{"formula": "Gd-doped monoclinic ZrO2 (P21/c) with Gd on 18.8% of cation sites and charge-compensating vacancies on 4.69% of O sites", "case": "relaxed lattice parameters and positions (zero stress), one Zr26Gd6O61 SQS, no configurational averaging", "xc": "r2SCAN+rVV10", "remark": "not checked against measurements", "Hill average of the bulk modulus, KH [GPa]": 174, "modulus of rigidity (Hill average) [GPa]": 79}